Calculated properties

crystal  space group  case  method  result
tetragonal Cu₃Fe₃Ga₂Te₈ (111) surface  P-4  slab: large  DFT-r2SCAN  adsorption energy of H by r2SCAN 0.26 eV; adsorption energy of CO by r2SCAN -0.44 eV; adsorption energy of H less that of CO by r2SCAN 0.70 eV
BaIr2P4  I4/mmm  (110) surface  DFT-r2SCAN  work function 2.71 eV
tetragonal PbSn₂O₄  P4₂/mbc  -  DFT-r2SCAN  formation energy -1.18 eV/atom
trigonal Pt₂Zr₅N₄  P-3m1  -  DFT-r2SCAN  volume 13.9 Å³/atom
K2Ba5Mg4Mn8As12  P-3m1  -  r2SCAN+rVV10  magnetic moment 0.00 μB/atom
Ba3Sn2(BO3)3Br  C2221  -  G0W0@r2SCAN  calculated band gap by G0W0 4.66 eV
trigonal Ag₁₄In₇Ga₆SbO₂₈  P-3  -  r2SCANh  calculated band gap 0.99 eV
tetragonal CsPt₈Si₈  P422  -  DFT-r2SCAN  density 9.77 g/cm³; energy above competing phases 43 meV/atom; cohesive energy 5.55 eV/atom; states at Fermi level 0.17 per eV per atom